{"formula": "monoclinic HfO2", "case": "silicon–tantalum defect pair (Si(Hf)–Ta(Hf)), charge 0, spin 1/2, about C1 symmetry, nucleus: Ta with 7 O at 1.97 to 2.24 Å, part of the defect, 4.0 Å from the atom with the most spin", "xc": "DD-PBE0 on HSE06 geometries", "net spin on the atom (in its Voronoi cell) [electrons]": 0.014}
{"formula": "4H-SiC", "sg": "P63mc", "case": "Cl on C's site next to Sc on Si's site, 4H polytype, charge +1, spin 1/2, on the quasi-cubic site of C and the quasi-cubic site of Si, about Cs symmetry, nucleus: Sc with 4 C at 2.06 to 2.36 Å and 1 Cl at 2.49 Å, part of the defect, 4.11 Å from the atom with the most spin", "xc": "r2SCAN on HSE06 geometries", "net spin on the atom (in its Voronoi cell) [electrons]": 0.002}